{"formula": "NbVNi6", "sg": "Pmm2", "xc": "r²SCAN", "unit-cell parameter a [Å]": 4.142, "b [Å]": 5.012, "c [Å]": 4.427, "theoretical density [g/cm³]": 8.963, "mean nearest-neighbor separation [Å]": 2.459, "average distance from Nb to its 12 nearest neighbors [Å]": 2.558}